Compound  System  Functional  Remark  Thermochemical threshold E_th(0 K) [eV]
the gas-phase dissociative ionization e⁻ + Nb(SiH3)F4 → Nb(SiH3)F3 + F⁺ + 2 e⁻  -  PBE0-D3(BJ)//ωB97X-D3(BJ)  not checked against measurements  22.54
gas-phase dissociative ionization e⁻ + GaMe(iPr) → Ga(iPr) + CH3⁺ + 2 e⁻  -  r²SCAN-D4//ωB97X-D3(BJ)  not checked against measurements  11.65
gas-phase dissociative ionization e⁻ + RuCpMe(CO)2 → RuMe(CO)2 + Cp⁺ + 2 e⁻  -  ωB97M-V//ωB97X-D3(BJ)  not checked against measurements  12.51
gas-phase dissociative ionization e⁻ + SiH2MeCl → SiH2Me + Cl⁺ + 2 e⁻  -  ωB97M-V//ωB97X-D3(BJ)  not checked against measurements  17.86
gas-phase DI channel e⁻ + TaFCl2 → 2e⁻ + TaCl2⁺ + F  -  r²SCAN-D4//ωB97X-D3(BJ)  not checked against measurements; a ground state's spin is unsure  14.18
reaction RuH2(CO)2(g) + e⁻ → RuH2(CO)(g) + CO⁺(g) + 2e⁻  -  PBE0-D3(BJ)//ωB97X-D3(BJ)  not checked against measurements  15.80
reaction SnH(NH2)2(g) + e⁻ → SnH(NH2)(g) + NH2⁺(g) + 2e⁻  -  ωB97M-V//ωB97X-D3(BJ)  not checked against measurements  12.68
gas-phase dissociative ionization e⁻ + SiEtF2 → SiEtF + F⁺ + 2 e⁻  -  PBE0-D3(BJ)//ωB97X-D3(BJ)  not checked against measurements  22.66
the gas-phase dissociative electron attachment e⁻ + C6F12O → CF3CFC(O)CF(CF3)2 + F⁻  parent molecule: perfluoro(2-methyl-3-pentanone)  PBE0-D3(BJ)//ωB97X-D3(BJ)  not checked against measurements  1.08
gas-phase ion-pair formation e⁻ + (CH2SiCl2)2 → C2H3Cl4Si2⁺ (SMILES Cl[Si]1(Cl)[CH][Si](Cl)(Cl)C1) (rearranged) + H⁻ + e⁻  parent molecule: 1,1,3,3-tetrachloro-1,3-disilacyclobutane  r²SCAN-D4//ωB97X-D3(BJ)  not checked against measurements  11.91
gas-phase ion-pair formation e⁻ + tBu-amd → CH3C(N)NC(CH3)3⁻ + tBu⁺ + e⁻  parent molecule: the neutral radical of the N,N'-di-tert-butylacetamidinato ligand  ωB97M-V//ωB97X-D3(BJ)  not checked against measurements  7.53
gas-phase dissociative electron attachment e⁻ + GeCl2(OtBu) → GeCl2⁻ + OtBu  -  B2GP-PLYP-D3(BJ)//ωB97X-D3(BJ)  not checked against measurements  0.46